First-principles data

| compound | space group | theory | CIE 1976 lightness | redness (a*) | color parameter b* | chroma (C*ab) |
|---|---|---|---|---|---|---|
| GaBi (gallium bismuthide) | Fmmm | r²SCAN+rVV10 | 93 | -1 | 2 | 3 |
| Pt3Cu2Zn | P-3m1 | r2SCAN meta-GGA | 83 | -2 | 6 | 6 |
| CaYCo4Ge4 | P4/mmm | r2SCAN meta-GGA | 71 | 2 | -3 | 4 |
| Ga2Al | P4/mmm | r2SCAN meta-GGA | 93 | 2 | 6 | 6 |
| ZrTiSn | P4/nmm | r2SCAN meta-GGA | 76 | 2 | -1 | 3 |
| CaAg3In2 | C2/m | r2SCAN meta-GGA | 85 | -1 | 3 | 3 |
| Zr5Si2Te2 | Cmce | r2SCAN meta-GGA | 73 | 4 | 4 | 6 |
| YScRuIr | F-43m | r2SCAN meta-GGA | 72 | 7 | 8 | 10 |
| MnGa2 | P4/mmm | r2SCAN meta-GGA | 72 | -1 | -7 | 7 |
| Y3Pt2Sn3 | Cmcm | r2SCAN meta-GGA | 73 | 0.00 | 0.00 | 0.00 |
| ZrNiH3 | Cmcm | r2SCAN meta-GGA | 71 | 1 | 2 | 2 |
| BaGa2Bi2 | I4/mmm | r²SCAN+rVV10 | 78 | -4 | -5 | 6 |